thermal atomic layer deposition of Mo on Mo(111) from MoCl$_5$ and CH$_3$OH, with MoCl$_5$ dosed first, doses: 10 Pa for 2 s then 100 Pa for 10 s, with 5 s purges / a mean-field microkinetic model on rev-vdW-DF2 (worse than guessing on published processes) (remark: this model missed its lab check; saturation is unsure, as dense layers rebuild the surface; no growth of Mo, with solid MoCl2 favoured; that may be false, as this functional puts deposition too far uphill) / net Mo growth per cycle (100 °C) 0.00 atoms/nm² / net Mo growth per cycle (200 °C) 0.00 atoms/nm² / net Mo growth per cycle (300 °C) 0.00 atoms/nm²